Simulation summary

| Formula | System | Theory | Calculated direct band gap [eV] |
|---|---|---|---|
| ScSbSeTe2 | 2D form | DFT (LDA) | 1.168 |